PBEsol ΔSCF on r2SCAN geometries gives a molybdenum-on-tungsten substitution (Mo_W) in 2H-WS2 (2H polytype, at the measured lattice, charge 0, atom: S with 1 Mo at 2.40 Å and 2 W at 2.40 Å, 2.4 Å from the defect) (remark: such values missed their lab check, which had only other elements) a core-level S 2p binding-energy shift (relative to the perfect crystal) of -0.05 eV.